Simulation summary

HfZrO$_{4}$ [#7], defect pair of a substitutional Ta impurity at the Hf site and a substitutional Si impurity at the Hf site (Ta$_{\mathrm{Hf}}$–Si$_{\mathrm{Hf}}$), polar orthorhombic phase, Hf and Zr in alternate (001) planes, charge 0, spin 1/2, about C1 symmetry, nucleus: Si with 4 O at 1.64 to 1.69 Å, part of the defect, 4.16 Å from the atom with the most spin
functional: DD-PBE0 on HSE06 geometries
remark: this charge is never the stable one; the isotropic part lacks core polarization
²⁹Si Fermi contact term: -0.04 MHz
axial spin-dipolar term b of the ²⁹Si A-tensor (A∥ = a$_{iso}$ + 2b): -0.20 MHz

wurtzite AlN [P63mc], B on Al's site next to Ga on Al's site, charge +1, spin 1/2, about C1 symmetry, nucleus: Al with 4 N at 1.86 to 1.88 Å, 1.88 Å from the atom with the most spin, the higher in isotropic coupling's size of 2 such
functional: PBEsol on HSE06 geometries
remark: the isotropic part lacks core polarization
²⁷Al Fermi contact coupling A$_{iso}$: -24.0 MHz
b(²⁷Al) = (A$_{∥}$ − A$_{iso}$)/2: 0.94 MHz

bilayer of MoSiGeN4 (N-Si-N-Mo-N-Ge-N from the bottom) on MoSiGeN4 (N-Ge-N-Mo-N-Si-N from the bottom) in AbBcBbA CbBaBbC stacking, stacking order: bottom → top, anions: uppercase
functional: DFT-LDA
remark: not checked against measurements
E$_{rel}$ (reference: AbBcBbA BaAcAaB stacking): 50.28 meV per unit cell
van der Waals gap (distance between facing atomic planes): 3.195 Å
interlayer shear mode of rigid layers: 5.7 1/cm
interlayer breathing mode frequency in the rigid-layer approximation: 21.3 1/cm

H$_{2}$O$_{2}$/HF-mediated oxidation of the Ge-Ge bond of Ge(GeH$_{3}$)$_{3}$-GeH$_{3}$ (cluster model for Ge) in water, 3 additional explicit water molecules, 1 M preassociated etchant, single-step oxidation
functional: ωB97M-V/SMD//B3LYP-D4
remark: this method missed its lab check; B3LYP-D4 and ωB97M-V disagree, so the saddle may be misplaced; probably too high, as this functional overestimates saddles with a long O-O bond; ωB97M-V's barriers for Ge and SiGe are far above those from measured etch rates
Gibbs free energy of activation ΔG‡ at 25 °C for the greatest climb from the reactants or any previously reached minimum: 165.2 kJ/mol
base-10 logarithm of the per-bond Eyring rate in s⁻¹ at 25 °C and a pre-associated etchant concentration of 1 mol L⁻¹: -16.2

4H-SiC, defect pair of the Si vacancy and a substitutional Ti impurity at the Si site (V$_{\mathrm{Si}}$–Ti$_{\mathrm{Si}}$), Si_h–Si_k site pair, M(q = -2) = 2 μ_B, M(q = -3) = 1 μ_B
functional: hybrid DFT (HSE06)
mass-weighted displacement ΔQ between charge states -2 and -3: 1.05 amu^½ Å
largest atom displacement on changing charge state, -2/-3: 0.08 Å

wurtzite ZnO [#186], defect pair of a substitutional Na impurity at the Zn site and a substitutional Cu impurity at the Zn site (Na$_{\mathrm{Zn}}$–Cu$_{\mathrm{Zn}}$), charge 0, spin 1, about Cs symmetry, nucleus: Na with 4 O at 2.17 to 2.25 Å, part of the defect, 3.17 Å from the atom with the most spin
functional: DD-PBE0 on HSE06 geometries
remark: the isotropic part lacks core polarization
²³Na Fermi contact term: -0.75 MHz
b(²³Na) [A∥ = a + 2b]: 0.72 MHz

a single Nb adatom at an A step (with a square microfacet) of Ag(111)
functional: transition-state theory on PBEsol with r²SCAN+rVV10's prefactor
remark: the same calculation in r2SCAN+rVV10 missed its lab check on barriers; the adatom is metastable, as it's lower once it enters or rearranges the surface
hopping rate per path for step descent at 25 °C: 0.049 s⁻¹
hopping rate per path for step descent at 100 °C: 26 s⁻¹
hopping rate per path for step descent at 250 °C: 33000 s⁻¹
hopping rate per path for step descent at 400 °C: 1.7e+06 s⁻¹

layered hexagonal (held flat) AlN with Mg on 8.33% of the cation sites and Ti on 8.33% of the cation sites, clamped to the wurtzite phase's (0001) plane at +2% biaxial strain, one quasi-random Al40Mg4Ti4N48 cell
functional: r²SCAN+rVV10
remark: not checked against measurements
unit-cell edge length a: 3.210 Å
lattice constant c: 4.309 Å